DFT results

[SCAN+rVV10] Fe3Co8NiPd (Cm) (remark: doubtful: it includes the strain energy of another functional's geometry): alloy formation enthalpy from the C2/m parent compounds Fe3Co8Ni2 and Fe3Co8Pd2 = 2.208 meV atom⁻¹